HSE gives Y2InCu3O6 in C2/m, #12 (at p = 4 GPa) a calculated smallest direct gap of 3.340 eV.
PBEsol+U predicts that MgGe2Zn2O5 in R3m, #160 has a calculated smallest direct gap of 0.718 eV.
GGA-PBEsol gives CuAsO4 in I-4 a calculated smallest direct gap of 0.919 eV.
Experimentally, K0.5Bi0.5TiO3 (alloy, P4mm) has an optical gap of 3.01 eV (ceramic, direct, (αhν)^2 plot, UV-visible Tauc plot). PBE0 gives KBiTi2O6 in P4mm, #99 (remark: doubtful: it relaxed to a cell whose proportions differ from the given one's by over 8%) a calculated smallest direct gap of 5.051 eV.